Calculated properties

Q: What does r²SCAN+D3(BJ) give for substitutional hafnium on the yttrium site (Hf_Y) in MoY6O12 (R-3) (1 in 12)?
A: The ΔE_sub is -0.10 eV.